Simulation summary

formula  space group  system  functional  remark  result
GdAl23TiSi5O48  Pm  -  r2SCAN meta-GGA  the magnetic order is undecided  highest magnetic moment on any atom 6.80 μ_B; saturation magnetic polarisation J_s 0.11 T; ferromagnetic stabilization energy relative to the lowest competing magnetic order 0.0 meV per magnetic atom
LiLaLuBiO6  P21  -  HSE06 with spin-orbit coupling  -  difference between the direct and fundamental band gaps (HSE06+SOC) 0.04 eV; HSE06 band gap reduction due to spin-orbit coupling -0.02 eV
Nb3Te2Br4  P-1, No. 2  -  r2SCAN+D4  -  shear modulus 20 GPa; Young's modulus of elasticity 48 GPa
CdGa4S7  C2  P on S's site  the study of a defect (r2SCAN, along one configuration coordinate)  -  acceptor-related photoluminescence bandwidth (room temperature) 0.43 eV; defect electron-phonon coupling strength (Huang-Rhys S) 24.2
Hf2ZrSi2  P4/mbm  -  r2SCAN meta-GGA  -  shear modulus 99 GPa; Young's modulus of elasticity 242 GPa
Cs10LiBiCu4Nb4Te20  C2, No. 5  -  r2SCAN+rVV10  -  volume per atom 39.2 Å^3/atom
KSr2HfTi2ON5  P4/nmm, No. 129  -  r2SCAN meta-GGA  -  computed band-gap energy 1.23 eV
Gd3CuO6  P-1, No. 2  -  r2SCAN+U  -  shear modulus 59 GPa; Young's modulus of elasticity 155 GPa